Computed values

Calculations on W2MoC3Si3 (I4mm, tetragonal) with optB88-vdW (remark: doubtful: it includes the strain energy of another functional's geometry) yield a formation energy of 0.41 eV per atom.
With DFT-LDA, we obtain for PbSnSe2 (R-3m, rhombohedral) (remark: doubtful: it includes the strain energy of another functional's geometry) a formation energy of -0.44 eV per atom.